Simulation summary

formula & space group & system & functional & result \\
\hline
GePd2Si & Pmc2_1 & periodic 1/1 multilayer & DFT (PBE) & mean separation ⟨d⟩ between silicon and its 8 closest neighbors 2.646 Å \\
PtNiSiGe & P21 & 2 + 2 superlattice & DFT-LDA & mean separation ⟨d⟩ between silicon and its 8 closest neighbors 2.510 Å; mean separation ⟨d⟩ between germanium and its 8 closest neighbors 2.580 Å \\